Calculated properties

C (space group Fd-3m, #227), carbon recoil atom, struck atom bonded to 4 C, 39.1 eV transferred, single event, 184 atoms per cell, 0 K, initial momentum along [-1 -0.52 -0.09], 43° off the direction to a bonded atom, C lying 2.4 Å downrange at a lateral offset of 0.8 Å by r2SCAN molecular dynamics -> final number of carbon vacancies (V_C) 0.00, number of surviving interstitials, off-site atoms and antisites 3, N_repl (same-species replacements) 1, final PKA displacement 2.1 Å